O_i in a-In-Ga-Zn-O (In:Ga:Zn = 4:1:1), at a site where it rests at charge 0 as a peroxide ion, with O bonded to Zn at 2.01 Å, In at 2.21 Å, In at 2.65 Å, and O bonded to In at 2.20 Å, In at 2.26 Å by HSE06 hybrid DFT (remark: a learned potential made the glass; not checked against measurements, and a related check on crystals missed; the RPA puts such levels lower in energy; one site in one model; includes a lasting rearrangement of the glass) → transition level below conduction band (0/-2) 0.29 eV
interstitial O2 in low-density a-InGaZnO4 (5.53 g/cm³), at a site beside a void where it rests at charge 0 as a triplet O2 molecule, with O bonded to no metal, and O bonded to no metal by DD-PBE0 (remark: a learned potential made the glass; not checked against measurements, and a related check on crystals missed; one site in one model) → transition level below conduction band (0/-2) 0.58 eV, transition level below conduction band (0/-1) 0.32 eV, transition level below conduction band (-1/-2) 0.83 eV
Cu-for-N substitution in a suspended h-BN monolayer by r2SCAN+rVV10 (remark: the conduction band edge is a weakly bound state; such values missed their lab check) → transition level below conduction band (+2/+1) 6.43 eV, transition level below conduction band (+1/0) 4.04 eV, transition level below conduction band (0/-1) 0.78 eV
N on O's site in amorphous Ga2O3, at an O site originally bonded to Ga at 1.82 Å, Ga at 1.87 Å, Ga at 2.16 Å by HSE06 (relaxed in HSE06) (remark: a learned potential made the glass; not checked against measurements, and a related check on crystals missed; the RPA puts such levels lower in energy; one site in one model) → transition level below conduction band (+1/-1) 1.68 eV
interstitial oxygen in amorphous indium gallium oxide (In:Ga = 2:1), at a site where it rests at charge 0 as a peroxide ion, with O bonded to Ga at 2.02 Å, Ga at 2.02 Å, In at 2.30 Å, and O bonded to In at 2.20 Å, In at 2.21 Å by DD-PBE0 (remark: a learned potential made the glass; not checked against measurements, and a related check on crystals missed; one site in one model) → transition level below conduction band (0/-2) 1.06 eV, transition level above valence band (0/-2) 2.11 eV
self-trapped holes (a peroxide at charge +2) in amorphous In-Zn oxide (In:Zn = 1:2), on atoms within a few Å of an O site at the top of the valence band, originally bonded to Zn at 1.99 Å, In at 2.12 Å, In at 2.41 Å, Zn at 2.49 Å by HISS (remark: a learned potential made the glass; not checked against measurements, and a related check on crystals missed; a single hole may be bound too weakly; one site in one model; includes a lasting rearrangement of the glass; a lower form of another sort isn't counted) → transition level below conduction band (+2/+1) 1.30 eV, transition level below conduction band (+1/0) 2.27 eV, transition level above valence band (+2/+1) 1.54 eV, transition level above valence band (+1/0) 0.56 eV
fluorine substituting for oxygen in amorphous indium gallium oxide with In:Ga = 1:2, at an O site originally bonded to Ga at 1.86 Å, Ga at 1.87 Å, Ga at 2.06 Å by DD-PBE0 (remark: a learned potential made the glass; not checked against measurements; one site in one model; includes a lasting rearrangement of the glass) → transition level below conduction band (+1/-1) -0.54 eV
substitutional nitrogen impurity (N_O) in amorphous In-Ga-Zn-O of composition In:Ga:Zn = 2:3:1, at an O site originally bonded to Ga at 1.83 Å, Ga at 1.87 Å, In at 2.16 Å by HSE06 hybrid DFT (remark: a learned potential made the glass; not checked against measurements, and a related check on crystals missed; a single hole may be bound too weakly; one site in one model) → transition level below conduction band (+1/0) 1.05 eV, transition level below conduction band (0/-1) 1.23 eV, transition level above valence band (+1/0) 1.48 eV, transition level above valence band (0/-1) 1.29 eV
O_i in a-In-Ga-Zn-O (In:Ga:Zn = 2:1:1), at a site where it rests at charge 0 as a peroxide ion, with O bonded to Zn at 2.09 Å, Zn at 2.13 Å, In at 2.36 Å, and O bonded to Ga at 1.95 Å, Zn at 2.08 Å, In at 2.36 Å by DD-PBE0 (remark: a learned potential made the glass; not checked against measurements, and a related check on crystals missed; a single hole may be bound too weakly; one site in one model; includes a lasting rearrangement of the glass) → transition level below conduction band (0/-1) 0.79 eV, transition level below conduction band (-1/-2) 1.89 eV, transition level above valence band (0/-1) 2.46 eV, transition level above valence band (-1/-2) 1.35 eV
interstitial O in amorphous In-Ga-Zn oxide (In:Ga:Zn = 3:1:2), at a site where it rests at charge 0 as a peroxide ion, with O bonded to Ga at 1.89 Å, In at 2.25 Å, and O bonded to In at 2.29 Å, In at 2.31 Å by DD-PBE0 (remark: a learned potential made the glass; not checked against measurements, and a related check on crystals missed; a single hole may be bound too weakly; one site in one model; a lower form of another sort isn't counted) → transition level below conduction band (0/-1) 0.14 eV, transition level below conduction band (-1/-2) 2.02 eV, transition level above valence band (0/-1) 2.80 eV, transition level above valence band (-1/-2) 0.91 eV
interstitial oxygen in amorphous indium zinc oxide (In:Zn = 1:3), at a site where it rests at charge 0 as a peroxide ion, with O bonded to Zn at 1.95 Å, In at 2.21 Å, and O bonded to Zn at 1.95 Å, Zn at 2.06 Å by DD-PBE0 (remark: a learned potential made the glass; not checked against measurements, and a related check on crystals missed; a single hole may be bound too weakly; one site in one model; includes a lasting rearrangement of the glass) → transition level below conduction band (0/-1) -0.18 eV, transition level below conduction band (-1/-2) 1.45 eV, transition level above valence band (0/-1) 2.96 eV, transition level above valence band (-1/-2) 1.32 eV
substitutional nitrogen impurity (N_O) in amorphous In-Ga-Zn-O of composition In:Ga:Zn = 1:1:2, at an O site originally bonded to Ga at 1.83 Å, Zn at 1.95 Å, Zn at 1.97 Å, Zn at 2.05 Å by HSE06 hybrid DFT (remark: a learned potential made the glass; not checked against measurements, and a related check on crystals missed; the RPA puts such levels lower in energy; one site in one model) → transition level below conduction band (+1/-1) 1.41 eV